DFT results

Calculations on the La_Al-V_O associate in sapphire (alumina) (charge state 0) with r²SCAN (remark: the vacancy's electrons may be shared out unevenly) yield a net atomic charge from Bader analysis for one Al atom 2.3 Å from the center of the defect of 1.54 e, a net atomic charge from Bader analysis for one Al atom 2.4 Å from the center of the defect of 2.44 e, a net atomic charge from Bader analysis for one O atom 2.4 Å from the center of the defect of -1.62 e, a net atomic charge from Bader analysis for one Al atom 2.5 Å from the center of the defect of 2.37 e, a net atomic charge from Bader analysis for one O atom 2.5 Å from the center of the defect of -1.62 e and an average Bader charge of 2 O atoms 2.6 Å from the defect center (lower-valued of 2 types at that distance) of -1.67 e.